Simulation summary

Crystal  Case  Functional  Result
wurtzite GaN alloyed with Y at 33.3% of the cation sites  stress-free, one Ga₃₂Y₁₆N₄₈ SQS, homogeneous ferroelectric reversal along the path through the layered-hexagonal nonpolar reference  LDA  Ps = ΔP/2 along the c axis 107.8 μC/cm²
AlN (wurtzite), Y content 8.33% of all cation sites, Y in alternate (0001) layers only  homogeneous ferroelectric switching via the layered hexagonal (h-BN-like) state, Al₄₄Y₄N₄₈ supercell, zero external stress  r²SCAN+rVV10  Ps = ΔP/2 along the c axis 127.5 μC/cm²; mean anion–cation relative displacement 1.168 Å; average effective charge carried by an anion during switching -2.97 e
wurtzite GaN with Sc on 25% of the cation sites  (0001) film at 0% biaxial strain, one quasi-random Ga36Sc12N48 cell, uniform polarization reversal through the layered hexagonal structure  PBEsol  Ps = ΔP/2 along the c axis 121.5 μC/cm²
wurtzite AlN alloyed with Sc at 25% of the cation sites  (0001) epitaxial film, biaxial strain of -2%, alloy modelled by one Al₃₆Sc₁₂N₄₈ SQS, spatially uniform P reversal passing through hexagonal BN-like layers  r2SCAN  Ps = ΔP/2 along the c axis 128.7 μC/cm²
wurtzite Al₀.₇₅Sc₀.₂₅N alloyed with B at 8.33% of the cation sites  (0001) epitaxial film, biaxial strain of -2%, alloy modelled by one Al₃₂Sc₁₂B₄N₄₈ SQS, spatially uniform P reversal passing through hexagonal BN-like layers  PBEsol  Ps = ΔP/2 along the c axis 130.2 μC/cm²
wurtzite Al0.83Sc0.17N with Gd on 16.7% of the cation sites  stress-free, one quasi-random Al32Sc8Gd8N48 cell, uniform polarization reversal through the layered hexagonal structure  r2SCAN  Ps = ΔP/2 along the c axis 109.0 μC/cm²
wurtzite Al0.75Sc0.25N with Y on 16.7% of the cation sites  (0001) film at -3% biaxial strain, one quasi-random Al28Sc12Y8N48 cell, uniform polarization reversal through the layered hexagonal structure  r²SCAN+rVV10  Ps = ΔP/2 along the c axis 119.0 μC/cm²; mean anion–cation relative displacement 1.223 Å; average effective charge carried by an anion during switching -2.92 e
wurtzite AlN alloyed with Sc at 29.2% of the cation sites  stress-free, one Al₃₄Sc₁₄N₄₈ SQS, homogeneous ferroelectric reversal along the path through the layered-hexagonal nonpolar reference  r²SCAN+rVV10  Ps = ΔP/2 along the c axis 114.4 μC/cm²; mean anion–cation relative displacement 1.079 Å; average effective charge carried by an anion during switching -3.01 e
wurtzite AlN with Sc on 16.7% of the cation sites  (0001) film at +3% biaxial strain, one quasi-random Al40Sc8N48 cell, uniform polarization reversal through the layered hexagonal structure  r²SCAN+rVV10  Ps = ΔP/2 along the c axis 105.7 μC/cm²; mean anion–cation relative displacement 0.964 Å; average effective charge carried by an anion during switching -3.09 e
wurtzite Al0.67Sc0.33N with O on 6.25% of the anion sites and compensating vacancies on 2.08% of the cation sites  stress-free, one quasi-random Al31Sc16N45O3 cell, uniform polarization reversal through the layered hexagonal structure  LDA  Ps = ΔP/2 along the c axis 105.0 μC/cm²
AlN (wurtzite), Sc content 33.3% of all cation sites, Sc in alternate (0001) layers only  homogeneous ferroelectric switching via the layered hexagonal (h-BN-like) state, Al₃₂Sc₁₆N₄₈ supercell, zero external stress  LDA  Ps = ΔP/2 along the c axis 114.3 μC/cm²
wurtzite GaN with Y on 16.7% of the cation sites  (0001) film at -2% biaxial strain, one quasi-random Ga40Y8N48 cell, uniform polarization reversal through the layered hexagonal structure  PBEsol  Ps = ΔP/2 along the c axis 130.0 μC/cm²